DFT results

r2SCAN meta-GGA predicts that CaCu9Zn4 (space group I4/mcm) has an electrical resistivity at 300 K of 11.2 μΩ-cm.

anisotropic Eliashberg theory in r2SCAN predicts that In3Se4 (space group R-3m) has a superconducting transition temperature from anisotropic Eliashberg theory with the r2SCAN functional of 2.0 K.